First-principles data

According to PBE, InGa2AlO6 (#8) (+1.6% biaxial strain in (001), no Poisson relaxation) has an electron effective mass of 0.22 m0.